Crystal; Case; Method; Remark; Quadrupole coupling C_Q of ¹⁷O [MHz]
low-density amorphous InGaZnO4 (5.24 g/cm³); O atom (bonded to 2 In, 1 Ga and 1 Zn at 1.93 to 2.26 Å), pristine, quenched model 5; HSE06 on r²SCAN geometries; "such values missed their lab check; a learned potential made the glass"; 2.41